Simulation summary

formula  case  functional  remark  result
(101)-oriented α-cristobalite SiO2 with a single-silanol surface concentration of 4.9 × 10¹⁴ cm⁻²  O atom (in C4H12NO3Si; bonded to H and O; accepting 2 H bonds from O, donating an H bond to O) of the adsorbed product of the step O-SiMe2(NMe2)* + O3 → O-SiMe2(NMeCH2-OOOH)* (earlier: SiMe2(NMe2)2 binds at O-H and loses NMe2 as HNMe2), adsorbate coverage of 0.61 per nm²  r²SCAN+rVV10  the product may have lower forms  d_O-H 1.01 Å; bonded O–O distance 1.41 Å; minimum H···A hydrogen-bond distance with this atom as acceptor A and O as donor 1.86 Å; donated H-bond length (H···O) 1.56 Å; vertical distance above the highest heavy atom of the adsorbate-free surface 1.0 Å
amorphous Al2O3 with 7.2 OH per nm²  O atom (bonded to H and C, and to Al of the surface) of intact adsorbed tBuOH, coverage 0.90 per nm²  r²SCAN+rVV10  one small patch, and a learned potential made the glass; the surface is metastable, as it has a lower form  d_O-H 0.97 Å; d_O-C 1.47 Å; distance from adsorbate O to the bonded surface Al atom 1.99 Å; vertical distance above the highest heavy atom of the adsorbate-free surface 0.0 Å